Simulation summary

Formula, Space group, Case, Functional, Electron affinity [eV], measured
laurionite-type BrHOPb (100) surface, -, film thickness 3.6 Å, GGA-PBEsol, 3.35, -
zinc-blende GaP, F-43m, "(110) surface, 9.7 Å film", HSE06@PBE, 4.11, "electron affinity = 3.45 eV (single crystal, (110) face, cleaved surface, approximate preliminary value, photoemission)"
F₄Sn, I4/mmm, "two-dimensional crystal, 3-layer slab", DFT-LDA, 7.60, -
Cl₃Cr, -, two-dimensional crystal, HSE, 4.35, -
rhombohedral Bi (112̄0) surface, R3̄m, film thickness 6.9 Å, GGA-PBE, 4.27, -
InGa3P4, P3m1, "(11-20) surface, 9.9 Å film", HSE06@PBE, 3.63, -
Al₂O₃ (112̄0) surface, R3̄, film thickness 9.6 Å, GGA-PBE, 3.54, Al2O3 (amorphous): electron affinity = 3 eV
CdZnTe2, P3m1, "(11-20) surface, 4.5 Å film", GGA-PBE, 3.23, -